{"compound": "tetragonal MoTc2Ga2Ge4", "space_group": "I4mm", "method": "DFT-PBEsol", "net magnetic moment [μB per atom]": 0.0}
{"compound": "orthorhombic K2TiS3", "space_group": "Cmcm", "method": "DFT-HSE06", "calculated least direct gap [eV]": 2.05}
{"compound": "shandite-type Ni3Pb2Se2", "space_group": "R-3m", "method": "DFT-PBE", "net magnetic moment [μB per atom]": 0.0}
{"compound": "Cd2V2O7", "space_group": "C2/m", "method": "r2SCAN+rVV10", "net magnetic moment [μB per atom]": 0.0}
{"compound": "tetragonal ZrNi9Si4", "space_group": "I4/mcm", "method": "DFT-r2SCAN", "calculated band gap [eV]": 0.0}
{"compound": "Rb2K2V2O7", "space_group": "C2/m", "method": "DFT-r2SCAN", "density [g/cm³]": 3.27, "energy above competing phases [meV/atom]": -3, "cohesive energy [eV/atom]": 4.97}
{"compound": "quadruple perovskite LaCu3V4O12", "system": "double counting: following, kelvin: 600", "method": "PBEsol+DMFT at 600 K, paramagnetic", "paramagnet's gap by DMFT [eV]": 0.0, "mass enhancement by DMFT": 1.5, "electronic heat capacity coefficient γ by DMFT, per formula unit [mJ/(mol K²)]": 25.6, "paramagnet's largest lasting local moment along one axis by DMFT [μB]": 0.3, "largest instantaneous local moment along one axis by DMFT [μB]": 1.40}
{"compound": "BaGdF5", "space_group": "C2/c", "method": "DFT-PBE", "formation energy [eV per atom]": -4.0}
{"compound": "NiAs-type ZrTe", "space_group": "P63/mmc", "method": "DFT-PBE", "calculated band gap [eV]": 0.0}
{"compound": "Ag2AuAsS4", "space_group": "Pmn21", "method": "r2SCAN+rVV10", "bulk modulus [GPa]": 51}
{"compound": "RbMg2AlSe4", "space_group": "Ama2", "method": "HSEsol", "volume [Å³ per atom]": 28}
{"compound": "tetragonal KNaLaNbO5", "space_group": "P4/nmm", "method": "DFT-r2SCAN", "net magnetic moment [μB per atom]": 0.0}
{"compound": "rhombohedral Rb6O(O2)2", "space_group": "R-3", "method": "r2SCAN+rVV10", "density [g/cm³]": 4.04, "energy above competing phases [meV/atom]": 75, "cohesive energy [eV/atom]": 2.84}
{"compound": "BaAgNpN3", "space_group": "Cmcm", "method": "DFT-r2SCAN", "net magnetic moment [μB per atom]": 0.0}
{"compound": "monoclinic FeTiO(PO4)", "space_group": "C2/c", "method": "r2SCAN+U", "largest atomic moment [μB]": 3.51, "magnetisation [T]": 0.00, "lead of parallel spins over the best other order [meV per magnetic atom]": -1}
{"compound": "Li2Cl3", "space_group": "C2/m", "method": "DD-r2SCANH", "calculated band gap [eV]": 6.2}
{"compound": "TeBr", "space_group": "C2/m", "method": "DFT-HSE06", "calculated least direct gap [eV]": 1.47}
{"compound": "cubic Zr3Ir", "space_group": "Pm-3n", "method": "DFT-PBE", "formation energy [eV per atom]": -0.5}
{"compound": "tetragonal CsCl3", "space_group": "P4/mmm", "method": "DFT-r2SCAN", "net magnetic moment [μB per atom]": 0.0}
{"compound": "rhombohedral PbCoF6", "space_group": "R-3", "method": "DFT-PBEsol", "volume [Å³ per atom]": 14}
{"compound": "CaMg3Se4", "space_group": "P3m1", "method": "harmonic phonons (PBEsol, with r2SCAN's Born charges)", "lowest optical phonon at Γ (negative if imaginary) by PBEsol [cm⁻¹]": 19, "highest phonon at Γ without the LO shift by PBEsol [cm⁻¹]": 348, "lowest phonon among the waves that double the cell (negative if imaginary) by PBEsol [cm⁻¹]": 10, "most imaginary phonon (negative, or 0 if there is none) by PBEsol [cm⁻¹]": 0, "top of the phonon spectrum by PBEsol [cm⁻¹]": 354, "mean phonon frequency by PBEsol [cm⁻¹]": 173}
{"compound": "tetragonal Cs2AgNiF6", "space_group": "I4/mmm", "method": "r2SCAN+U", "density [g/cm³]": 5.54}
{"compound": "orthorhombic RbInH2", "space_group": "Pnma", "method": "DFT-r2SCAN", "net magnetic moment [μB per atom]": 0.0}
{"compound": "orthorhombic Na2AuAs", "space_group": "Cmcm", "method": "DFT-r2SCAN", "formation energy [eV per atom]": -0.6}
{"compound": "monoclinic VP2O7", "space_group": "C2", "system": "bands: r2scan", "method": "DFT-r2SCAN", "width W of the frontier d bands [eV]": 0.64, "strongest hopping in the frontier d bands [eV]": 0.105, "spread of the frontier d orbitals' levels [eV]": 0.23}
{"compound": "rhombohedral Ca4SnO6", "space_group": "R-3c", "method": "r2SCAN+U", "calculated least direct gap [eV]": 4.38}
{"compound": "rhombohedral SrCaAsCl", "space_group": "R-3m", "method": "DFT-HSE06", "calculated least direct gap [eV]": 1.90}
{"compound": "C-type AlP3O9", "measured": "density 2.9 g/cm³ (monoclinic, single crystal, direct density measurement)", "method": "r2SCAN+rVV10", "density [g/cm³]": 2.99, "energy above competing phases [meV/atom]": -93, "cohesive energy [eV/atom]": 5.67}
{"compound": "orthorhombic KYMgTe3", "space_group": "Cmcm", "method": "DFT-r2SCAN", "volume [Å³ per atom]": 35}
{"compound": "PbLuO2Br", "space_group": "Cmcm", "method": "r2SCAN+rVV10", "formation energy [eV per atom]": -2.4}
{"compound": "tetragonal Cs2CuFeBr6", "space_group": "I4/mmm", "method": "r2SCANh", "formation energy [eV per atom]": -1.3}
{"compound": "monoclinic NaCuNiF6", "space_group": "Pc", "method": "r2SCAN+U", "formation energy [eV per atom]": -2.2}